Relaxed structures from a DFT study of a free-standing (111) film of 5 cation layers cut from cubic (fluorite, Fm-3m) CeO2; with 1 × (O replaced by 2 Cl) on each face per 51 Å² cell

They can include metastable forms, forms that only their symmetry keeps from distorting, and reference structures, such as a clean host or a free molecule. Many lattices were held, and may come from another functional. Learned potentials proposed many of the starting structures, and made any amorphous part.

A film (20 Ce, 4 Cl and 38 O atoms), relaxed in r2SCAN+rVV10:
62
Lattice="7.6747 0 0 3.8374 6.6465 0 0 0 31" pbc="T T F"
Cl 7.676 2.212 7.02
Cl 7.679 6.642 7.457
O 2.012 3.373 8.722
O 5.667 3.372 8.726
O 3.839 6.537 8.723
Ce 1.824 1.16 9.233
Ce 5.856 1.16 9.233
Ce 7.677 4.314 9.233
Ce 3.839 4.427 9.277
O 3.837 1.965 10.004
O 5.971 5.66 10.004
O 9.383 5.657 10.006
O 7.679 2.211 10.086
O 3.841 4.427 11.492
O 1.881 1.127 11.614
O 5.798 1.129 11.607
O 7.675 4.38 11.608
Ce 3.839 2.187 12.348
Ce 5.779 5.548 12.348
Ce 9.574 5.547 12.343
Ce 7.677 2.212 12.418
O 7.683 6.64 13.119
O 1.953 3.346 13.158
O 5.724 3.338 13.158
O 3.832 6.601 13.158
O 3.835 2.191 14.71
O 7.68 2.21 14.718
O 5.774 5.549 14.709
O 9.579 5.544 14.728
Ce 1.927 3.332 15.5
Ce 5.751 3.324 15.491
Ce 3.832 6.631 15.499
Ce 7.683 6.639 15.508
O 1.917 1.106 16.282
O 5.76 1.126 16.288
O 3.856 4.418 16.272
O 7.658 4.414 16.289
O 9.6 3.362 17.84
O 7.709 6.624 17.842
O 11.479 6.618 17.841
O 5.752 3.323 17.881
Ce 1.919 1.105 18.581
Ce 5.758 1.129 18.65
Ce 3.86 4.416 18.656
Ce 7.654 4.415 18.65
O 3.797 2.188 19.392
O 7.716 2.189 19.386
O 5.758 5.583 19.391
O 9.594 5.535 19.507
O 1.919 1.104 20.913
O 5.758 1.35 20.994
O 4.052 4.305 20.994
O 7.462 4.304 20.995
Ce 9.594 5.536 21.722
Ce 3.741 2.156 21.766
Ce 7.773 2.156 21.767
Ce 5.757 5.648 21.766
O 9.594 3.425 22.275
O 7.767 6.591 22.276
O 11.421 6.59 22.276
Cl 5.755 3.32 23.542
Cl 1.92 1.105 23.98

A film (20 Ce, 4 Cl and 38 O atoms), relaxed in r2SCAN+rVV10:
62
Lattice="7.6747 0 0 3.8374 6.6465 0 0 0 31.5" pbc="T T F"
Cl 3.848 2.214 7.01
Cl 0.01 0.001 7.45
O 5.857 3.376 8.714
O 9.511 3.375 8.714
O 7.683 6.54 8.715
Ce 2.026 1.163 9.224
Ce 5.667 1.163 9.224
Ce 3.846 4.319 9.227
Ce 7.684 4.43 9.268
O 7.683 1.97 9.995
O 5.551 5.66 9.996
O 9.816 5.66 9.995
O 3.847 2.216 10.077
O 7.684 4.431 11.484
O 1.969 1.13 11.598
O 5.724 1.129 11.599
O 3.846 4.384 11.605
Ce 7.684 2.19 12.332
Ce 5.745 5.551 12.341
Ce 9.623 5.55 12.341
Ce 3.846 2.213 12.41
O 0.009 0.004 13.11
O 5.803 3.339 13.149
O 9.565 3.338 13.149
O 7.683 6.608 13.152
O 3.847 2.218 14.713
O 7.684 2.196 14.709
O 5.745 5.545 14.704
O 9.622 5.546 14.704
Ce 0.009 0.008 15.494
Ce 5.78 3.321 15.486
Ce 9.587 3.321 15.486
Ce 7.684 6.638 15.499
O 1.937 1.104 16.28
O 5.755 1.104 16.28
O 3.846 4.427 16.273
O 7.684 4.438 16.264
O 7.684 0.035 17.839
O 5.801 3.307 17.837
O 9.566 3.307 17.837
O 7.684 6.64 17.864
Ce 1.927 1.107 18.648
Ce 5.765 1.107 18.647
Ce 3.846 4.429 18.563
Ce 7.683 4.429 18.653
O 3.846 2.237 19.371
O 5.746 5.526 19.375
O 9.621 5.526 19.376
O 7.684 2.214 19.539
O 3.847 4.43 20.85
O 2.071 1.024 21.012
O 5.621 1.024 21.012
O 7.683 4.595 21.014
Ce 3.846 2.308 21.696
Ce 5.683 5.491 21.697
Ce 9.684 5.491 21.697
Ce 7.684 2.215 21.914
O 2.006 3.367 22.364
O 5.686 3.367 22.365
O 3.846 6.556 22.366
Cl 3.846 0 23.476
Cl 7.687 2.22 24.49

A film (20 Ce, 4 Cl and 38 O atoms), relaxed in r2SCAN+rVV10:
62
Lattice="7.6747 0 0 3.8374 6.6465 0 0 0 32" pbc="T T F"
Cl 1.935 1.106 7.004
Cl 5.755 3.329 8.018
O 9.592 3.418 9.127
O 7.755 6.604 9.129
O 11.433 6.606 9.125
Ce 1.919 1.111 9.579
Ce 5.756 1.017 9.795
Ce 3.756 4.482 9.797
Ce 7.756 4.483 9.796
O 3.979 2.302 10.48
O 7.533 2.301 10.48
O 5.755 5.38 10.481
O 9.595 5.542 10.644
O 1.919 1.112 11.958
O 5.755 1.09 12.116
O 3.82 4.445 12.122
O 7.693 4.446 12.116
Ce 3.837 2.218 12.846
Ce 7.675 2.219 12.837
Ce 5.757 5.544 12.846
Ce 9.593 5.543 12.931
O 5.761 3.325 13.629
O 0.029 0.025 13.654
O 3.808 0.02 13.656
O 1.915 3.291 13.654
O 3.844 2.226 15.214
O 7.669 2.223 15.218
O 5.754 5.534 15.214
O 9.596 5.541 15.223
Ce 3.83 0.009 16.012
Ce 7.683 0.018 16
Ce 5.764 3.323 15.987
Ce 9.585 3.313 16
O 1.925 1.109 16.782
O 5.75 1.106 16.785
O 3.835 4.436 16.777
O 7.677 4.444 16.785
O 7.679 0.04 18.345
O 5.785 3.311 18.344
O 9.564 3.306 18.345
O 3.834 0.007 18.371
Ce 3.839 4.435 19.069
Ce 1.918 1.113 19.163
Ce 5.756 1.114 19.153
Ce 7.674 4.435 19.153
O 3.838 2.241 19.884
O 5.738 5.533 19.883
O 9.612 5.533 19.878
O 7.675 2.22 20.042
O 3.838 4.436 21.356
O 2.061 1.031 21.521
O 5.615 1.031 21.519
O 7.675 4.6 21.519
Ce 3.838 2.315 22.204
Ce 5.675 5.496 22.204
Ce 9.675 5.497 22.201
Ce 7.675 2.22 22.421
O 1.998 3.374 22.872
O 5.678 3.374 22.874
O 3.838 6.56 22.873
Cl 3.839 0.005 23.982
Cl 7.679 2.221 24.996
